Simulation summary

1. (10-10) CrV2B6 surface (P6/mmm, hexagonal), 8.9-Å-thick slab: PBEsol calculated E_gap 0.00 eV
2. Pd2Te2SeS (P3m1, trigonal), two-dimensional (2D) nanosheet, thickness of 2 layers: r2SCAN+D3(BJ) calculated E_gap 0.00 eV
3. NbIr (P4/mmm), (101) surface, 9.1 Å film: r2SCAN+SOC calculated E_gap 0.00 eV [lab value: bulk NbIr (phase not stated): band gap 0 eV (a metal, no gap)]
4. Y2VAsO8 (I-4m2): HSE06 calculated E_gap 5.16 eV
5. (010) Cd2MgSTe2 surface (Imm2, orthorhombic), 6.6-Å-thick slab: HISS calculated E_gap 2.84 eV
6. Hg3Zn2Te5 (Imm2), (100) surface, 4.5 Å film: HSE12 calculated E_gap 2.61 eV
7. (100) AlIn2As2Sb surface (I-4m2, tetragonal), 8.6-Å-thick slab: HISS+SOC calculated E_gap 1.46 eV
8. Ag3Pt (C2/m, monoclinic): r2SCAN+SOC calculated E_gap 0.00 eV
9. SnMnSr3O7 (I4mm, tetragonal): HSE06 (remark: not the ground state; doubtful) calculated E_gap 0.35 eV
10. (100) GaZn2AgS4 surface (I-42m, tetragonal), 8.2-Å-thick slab: PBEsol calculated E_gap 1.54 eV
11. RuFeK2O6 (R3m, rhombohedral): HSE06 (remark: doubtful) calculated E_gap 1.37 eV
12. Ba4Rb3CsAs2Sb2 (I4mm, tetragonal): HSE06 calculated E_gap 1.34 eV
13. BiAu2Sr2, (110)-oriented slab, thickness: approx. 14 Å, indexing: ordered cell, substitution: Ba for outermost Sr: HSE06 calculated E_gap 0.00 eV
14. YAuBi2 (P4/nmm), (100) surface, 9.2 Å film: HSEsol calculated E_gap 0.00 eV
15. La2FeAlO6 (I4/m), (100) surface, 5.4 Å film: HSE06 (remark: not the ground state) calculated E_gap 3.41 eV
16. magnesium orthovanadate (R-3m, rhombohedral): PBEsol+U calculated E_gap 3.39 eV [lab value: Mg3V2O8 (Cmce): optical gap 3.85 eV (fundamental absorption boundary, optical absorption)]
17. Sc3BC3, (110)-oriented slab, thickness: approx. 12 Å, indexing: ordered cell, substitution: Mg for outermost Sc: HSEsol+SOC calculated E_gap 0.00 eV
18. hafnia (P4/nbm, tetragonal): r2SCAN calculated E_gap 4.72 eV [lab value: HfO2 (phase not stated): band gap 5.8 eV (approximate)]
19. ZnGaAlO4 (Imma): evGW0@r2SCAN calculated E_gap 5.90 eV
20. AuPd2Sc3Mg3, (10-10)-oriented slab, thickness: approx. 12 Å, indexing: ordered cell, substitution: In for outermost Mg: vdW-DF-cx calculated E_gap 0.00 eV
21. (100) HgSn2S3 surface (I4/mmm, tetragonal), 7.9-Å-thick slab: PBEsol calculated E_gap 1.00 eV
22. AuPd, (100)-oriented slab, ~9 Å thick ({0001} of the parent hexagonal lattice), outermost Au replaced by Ag: HSE06 calculated E_gap 0.00 eV
23. (11-20) NiCo2Ti2Si4 surface (P-3m1, trigonal), 7.6-Å-thick slab: r2SCAN calculated E_gap 0.00 eV
24. Co8N (Fm-3m, cubic): HSE06 calculated E_gap 0.00 eV